Computed values

W2B (space group Pbcn) by HSE06 hybrid DFT → average DOS within approximately ±0.4 eV of the Fermi level 0.323 states/eV per atom
HfV3 (space group P4/nmm) by HSE06 hybrid DFT → average DOS within approximately ±0.4 eV of the Fermi level 0.969 states/eV per atom
tetragonal ordered Cd0.5Hg0.5Te (space group P4/mmm, no. 123), 1 + 1 superlattice by DFT (PBEsol) → average DOS within approximately ±0.4 eV of the Fermi level 0.456 states/eV per atom
NaCl-type HgSe by HSE12s → average DOS within approximately ±0.4 eV of the Fermi level 0.360 states/eV per atom
tetragonal ordered Cr2As0.5P0.5 (space group P4/mmm, no. 123), 1 + 1 superlattice by DFT-LDA (remark: not the ground state) → average DOS within approximately ±0.4 eV of the Fermi level 1.413 states/eV per atom, spin polarization ratio near the Fermi energy 25.18 %, highest spin moment of any atom 1.284 Bohr magnetons, E_MCA (positive: easy axis, negative: easy plane) -0.004 meV atom⁻¹, uniaxial magnetocrystalline anisotropy constant K_u (positive for easy axis) -0.051 MJ/m³, atomic orbital magnetic moment (most magnetic element) 0.002 Bohr magnetons
NbCo4Cu (space group F-43m) by r2SCAN meta-GGA → average DOS within approximately ±0.4 eV of the Fermi level 0.971 states/eV per atom, spin polarization ratio near the Fermi energy -49.56 %, highest spin moment of any atom 1.627 Bohr magnetons
ZrGe (space group Pnma) by r2SCAN meta-GGA → average DOS within approximately ±0.4 eV of the Fermi level 0.298 states/eV per atom
rhombohedral ZnGeP2 (space group R3m, no. 160) by DFT-LDA → average DOS within approximately ±0.4 eV of the Fermi level 0.152 states/eV per atom